[HSE06-D3(BJ)//r2SCAN+rVV10 with a CCSD(T) cluster correction] hydrogen-terminated silicon (110) with one Si-H bond per top-layer atom, etch step H2O2(g) → H2O (near the surface, with no covalent bond to it) + O (on the site's own Si and its neighbour Si), with the surface's Si-Si (the named bond) parted (the first reaction of H2O2 near the Si-Si chain bond of (*Si)(*SiH)SiF2; once the site has reacted with 1 HF), 1.25 nm² surface cell (remark: not checked against measurements): adsorption energy E_ads before reaction (negative = exothermic) = -0.29 eV, E_rxn (product minus isolated reactants) = -5.79 eV